We ran r²SCAN on Cu3Ag4 (I4/mmm) and found that its ⟨ε2^inter⟩ (800–2500 nm) is 10.
We ran r²SCAN on GdAg2Si2 (I4/mmm) and found that its ⟨ε2^inter⟩ (800–2500 nm) is 27.
We ran r²SCAN on LaRhGa4 (Pmma) and found that its ⟨ε2^inter⟩ (800–2500 nm) is 31.
When YIr3P2 (C2/m) is calculated with r²SCAN, the ⟨ε2^inter⟩ (800–2500 nm) is 18.
When Y2CoSn6 (Cmmm) is calculated with r²SCAN, the ⟨ε2^inter⟩ (800–2500 nm) is 29.
We ran r²SCAN on Mn3ZnGa2 (P4/mmm) and found that its ⟨ε2^inter⟩ (800–2500 nm) is 30.
We ran r²SCAN on Y5Ir4Cu (P4/mmm) and found that its ⟨ε2^inter⟩ (800–2500 nm) is 47.
When MnCo2Zn (P4/mmm) is calculated with r²SCAN, the ⟨ε2^inter⟩ (800–2500 nm) is 36.
We ran r²SCAN on Ru4AgGa5 (P4/mmm) and found that its ⟨ε2^inter⟩ (800–2500 nm) is 21.
We ran r²SCAN on Y3Pt7Ag2 (R-3m) and found that its ⟨ε2^inter⟩ (800–2500 nm) is 48.
When FeCo5Ga4 (P4/mmm) is calculated with r²SCAN, the ⟨ε2^inter⟩ (800–2500 nm) is 23.
When Zr4CoRu3 (P4/mmm) is calculated with r²SCAN, the ⟨ε2^inter⟩ (800–2500 nm) is 26.
When Pd5Te (C2/m) is calculated with r²SCAN, the ⟨ε2^inter⟩ (800–2500 nm) is 48.
When RhPdPt (Pmmn) is calculated with r²SCAN, the ⟨ε2^inter⟩ (800–2500 nm) is 85.
We ran r²SCAN on Pd5Zn2Al (Pbam) and found that its ⟨ε2^inter⟩ (800–2500 nm) is 46.
We ran r²SCAN+rVV10 on La7BiSb2N2 (I4/mmm) and found that its ⟨ε2^inter⟩ (800–2500 nm) is 23.
When SrRhAs (I41md) is calculated with r²SCAN, the ⟨ε2^inter⟩ (800–2500 nm) is 28.
When NdFe2Ge2 (I4/mmm) is calculated with r²SCAN, the ⟨ε2^inter⟩ (800–2500 nm) is 26.
When La2Mg2Rh4B (I4/mmm) is calculated with r²SCAN, the ⟨ε2^inter⟩ (800–2500 nm) is 28.
When YCuAl2 (R-3m) is calculated with r²SCAN, the ⟨ε2^inter⟩ (800–2500 nm) is 34.
When SrIr2Zn2 (I4/mmm) is calculated with r²SCAN, the ⟨ε2^inter⟩ (800–2500 nm) is 22.
We ran r²SCAN+rVV10 on 1T-SiTe2 (P-3m1) and found that its ⟨ε2^inter⟩ (800–2500 nm) is 6.6.
When Zr5CuSn3 (P63/mcm) is calculated with r²SCAN, the ⟨ε2^inter⟩ (800–2500 nm) is 26.
We ran r²SCAN on Ag3Au4Al (P4/mmm) and found that its ⟨ε2^inter⟩ (800–2500 nm) is 36.